Bi₂S₂Se (Pnnm) was studied in DFT-LDA (remark: doubtful), where its CBM effective mass equals 0.16 mₑ.
Within r2SCAN+D3(BJ)-ATM, C₂Cl₁₆Si₆ (P1̄) (pressure: 1.5 GPa) is found to have a CBM effective mass of 1.13 mₑ.
BiCd₂AcO₆ (R3) ((0001) plane strained biaxially by -3.6%, remaining dimensions unchanged) was studied in DFT (PBEsol), where its CBM effective mass equals 0.27 mₑ.
Within DFT (PBEsol), Zr₂SrBaAs₄O₁₆ (C2/m) (remark: doubtful) is found to have a CBM effective mass of 0.89 mₑ.
Within r2SCAN meta-GGA, KNaSr2Cl6 (R3) (+2.25% uniaxial strain along [11-20], other dimensions held) is found to have a CBM effective mass of 0.45 mₑ.
Na8Mo2N4SO3 (P1) (at 5 GPa) was studied in r2SCAN meta-GGA, where its CBM effective mass equals 1.30 mₑ.
Within r2SCAN meta-GGA, Ir₂Cd₂RbKCl₁₂ (C2) (remark: doubtful) is found to have a CBM effective mass of 4.27 mₑ.
PbTaNO2 (P4mm) was studied in DFT (PBEsol) (remark: doubtful), where its CBM effective mass equals 0.50 mₑ.
xenon(II) fluoride (I4/mmm) (uniaxially strained by +1.5% along [001], zero transverse strain) was studied in HSE06+D3, where its CBM effective mass equals 1.54 mₑ.
C₆H₄Br₂O₂S (Pc) ((001) biaxial strain, ε = -2%) was studied in HSE06+D3(BJ), where its CBM effective mass equals 0.98 mₑ.
ZnAg₂SiSe₂Te₂ (C2) was studied in PBEsol+U, where its CBM effective mass equals 0.06 mₑ.
SrB₂O₃F₂ (P31m) was studied in HSE06 hybrid DFT, where its CBM effective mass equals 0.50 mₑ.
La2YLuO6 (Pm) was studied in DFT (PBEsol), where its CBM effective mass equals 1.23 mₑ.
Sr₂SeTe (P4/nmm) was studied in r2SCAN meta-GGA, where its CBM effective mass equals 0.24 mₑ.
Al₄ZnAs₄S (R3m) ((0001) biaxial strain, ε = -2.4%) was studied in TASK, where its CBM effective mass equals 0.33 mₑ.
Within mBEEF, C6H22Br4N2Sn (P-1) is found to have a CBM effective mass of 1.15 mₑ.
Within r2SCAN+rVV10, ZrLa₂PbO₆ (R32) is found to have a CBM effective mass of 1.69 mₑ.
C7H5BrS2 (P21) was studied in rVV10 (remark: doubtful), where its CBM effective mass equals 3.11 mₑ.
Within rev-vdW-DF2, AlGaPbBr6 (R3) (+1% uniaxial strain along [11-20]) is found to have a CBM effective mass of 0.46 mₑ.
cubic potassium hexabromotellurate(IV) (-1% uniaxial deformation along [001]) was studied in DFT (PBEsol), where its CBM effective mass equals 0.34 mₑ.
AlScYLaO₆ (R3) was studied in DFT (PBEsol) (remark: doubtful), where its CBM effective mass equals 0.97 mₑ.
C₈H₁₈N₂Te₄ (C2/m) ((100) biaxial strain, ε = -0.75%) was studied in HSE12, where its CBM effective mass equals 1.20 mₑ.
C₈H₁₀N₂O₆ (P1) (+2.4% uniaxial deformation along [100]) was studied in r2SCAN+D3(BJ) (remark: doubtful), where its CBM effective mass equals 4.87 mₑ.
InAl3P2SbAs (Cm) (-2% biaxial strain in the (100) plane) was studied in DFT (PBEsol) (remark: doubtful), where its CBM effective mass equals 0.32 mₑ.
Within DFT (PBEsol), V₂MnBaK₂O₈ (P3̄m1) is found to have a CBM effective mass of 1.57 mₑ.
HgZn5S4Te2 (R3) was studied in vdW-DF-cx, where its CBM effective mass equals 0.13 mₑ.
Within SG4, C₈H₂₀Cl₄Se₂Sn (P2₁/c) (pressure: 0.5 GPa) is found to have a CBM effective mass of 1.74 mₑ.
Ta₂Lu₃Y₃O₁₄ (C2) (under +2.4% shear between [010] and [001]) was studied in r2SCAN+rVV10, where its CBM effective mass equals 1.18 mₑ.
Within r2SCAN meta-GGA, SnTlSbBr₆ (P312) (remark: doubtful) is found to have a CBM effective mass of 0.58 mₑ.
PtHf₃S₇Se (P3m1) was studied in TASK, where its CBM effective mass equals 0.63 mₑ.
Within r2SCAN meta-GGA, TaK₃SeTe₃ (R3m) (uniaxially strained by +1% along [0001], zero transverse strain) is found to have a CBM effective mass of 0.99 mₑ.
Al₃Ga₂BAs₆ (Cm) ((010) biaxial strain, ε = +2.4%) was studied in EV93, where its CBM effective mass equals 0.15 mₑ.